r2SCAN predicts that Mg3Ir2Al [Fd-3m] has an unscreened plasma frequency of 3.20 eV, a v_F,rms of 4.85 ×10⁵ m/s and an electrical resistivity times electron MFP of 24.6 ×10⁻¹⁶ Ω m².